DFT results

the reaction CCHCHC* → CHCHC* + C* on Rh(100)
functional: r²SCAN+rVV10//rev-vdW-DF2
remark: not checked against measurements
reaction energy (each species adsorbed separately): -0.02 eV